crystal & case & theory & remark & result \\
\hline
gas-phase reaction IrCp(C2H4)2 + NH3 → Ir(NH2)(C2H4)2 + CpH & - & transition-state theory on ωB97M(2)//PBE0-D3(BJ) & not checked against measurements; the saddle lies below the separated products; the barrier from the reactants' complex may be much higher & log10 of the reaction frequency per molecule (s⁻¹) in 100 Pa of co-reactant at 200 °C -18.4; log10 of the reaction frequency per molecule (s⁻¹) in 100 Pa of co-reactant at 300 °C -13.7; log10 of the reaction frequency per molecule (s⁻¹) in 100 Pa of co-reactant at 400 °C -11.4 \\
wurtzite-structure AlN containing 4.17 at.% lithium and 4.17 at.% vanadium relative to total cations & unstressed, disorder represented by a single Al44Li2V2N48 quasirandom cell & DFT-r2SCAN & the same calculation in r2SCAN+rVV10 missed its lab check & in-plane optical dielectric constant (perpendicular to c) 4.54; electronic contribution-only relative permittivity ε∞,33, 3 ∥ c 4.81 \\